Computed values

formula, symmetry, case, method, remark, isotropic hyperfine coupling constant a_iso for ¹¹⁵In [MHz], "axial component of the ¹¹⁵In hyperfine tensor, (A∥ − a_iso)/2 [MHz]"
bixbyite In2O3, Ia-3, "N on O's site next to a vacancy of In, charge +1, spin 1/2, on the In site with 6 O at a mean 2.19 Å, about C1 symmetry, nucleus: In with 6 O at 2.14 to 2.25 Å, 3.0 Å from the atom with the most spin", PBEsol on HSE06 geometries, "this charge is never the stable one; rough, as it's sensitive to the k-mesh; the isotropic part lacks core polarization", 120, 6.65